Computed values

The (101) surface of CaCo2As2 in I4/mmm (11.2 Å film) was studied in DFT (LDA) (remark: doubtful), where its work function equals 4.8 eV.
Within DFT (LDA), a magnesium substitutional (Mg_{Ag}) in fcc silver (1 in 27) (remark: doubtful) is found to have a ΔE_sub of -0.6 eV.